Calculated properties

As_Si substitution at the CSL Σ5 (210)[001] symmetric tilt boundary in CaF2-structured NiSi₂, substitutional at a Si site 0.9 Å from the GB plane, one solute per 1.30 nm² by DFT (r2SCAN) (remark: not checked against measurements) -> impurity segregation energy with respect to a substitutional lattice site in bulk NiSi₂ (negative if bound) -0.52 eV